compound & symmetry & system & functional & defect formation enthalpy ΔHf [eV] \\
\hline
A15 Ti3Au & - & H_{i}^{0}, supercell of 32 atoms, under gold-rich conditions & r²SCAN & -0.68 \\
NbW2MoSe8 & Pmm2 & v_{Se}^{0} (next to 1 Mo and 2 W), 24 atoms per supercell, pure elements as reference & r2SCAN+rVV10 & 3.48 \\